First-principles data

* Tl2VCl5F (I4mm): r2SCAN enthalpy of formation -1.59 eV per atom
* In3P2As (Cc, monoclinic), (010) facet, 6.3 Å slab: HSE06 calculated direct band gap 1.606 eV